Formula, Case, Functional, Remark, "log10(θ) at adsorption-desorption equilibrium for the intact molecule, 250 °C, reactions ignored"
amorphous SiO₂ with 4.1 OH per 100 Å² of surface, "H2O adsorbed on a full inhibitor layer of benzotriazole (bound by benzotriazole + OH* → C6H4N3* + H2O; 2.1 per nm²), 1.45 nm² cell, gas at 10 Pa", transition-state theory on optB88-vdW//r2SCAN+rVV10, r2SCAN+rVV10 missed its lab check on layers' densities and losses; one patch of a glass that a learned potential made; the slab has a lower form, -6.3
"amorphous Si₃N₄, surface groups: 4.3 NH₂/nm² + 4.3 NH/nm²", "bis(ethylbenzene)molybdenum adsorbed, 1.16 nm² cell, gas at 10 Pa", transition-state theory on r2SCAN+rVV10, not checked against measurements; a structure isn't fully relaxed; crowded by its periodic images; one patch of a glass that a learned potential made; the slab has a lower form, -5.0
bare Ru(0001) surface, "tricarbonyl(cycloheptatriene)molybdenum adsorbed, 1.01 nm² cell, gas at 10 Pa", transition-state theory on optB88-vdW//r2SCAN+rVV10, not checked against measurements; the adsorbed molecule has a nearly broken bond, 0.0